Computed values

compound; space group; case; method; remark; density of states within about 0.4 eV of the Fermi energy [states/eV per atom]
W7Mo; R-3m; Nb substituting for Mo, 1 in 4; DFT (PBEsol); -; 0.523
CsFeF3; Pm-3m; neutral H interstitial, 35-atom cell; r2SCAN+rVV10; doubtful: the cells may differ in a second way, such as a distortion that only some of them made, so their differences needn't come from the stated change; 0.056
YIrZn; Cmcm; neutral Zn-on-Ir antisite, 36-atom cell; HSE12s; -; 0.400
Pt5Cu3; R-3m; neutral Cu vacancy, 32-atom cell; r2SCAN meta-GGA; -; 0.731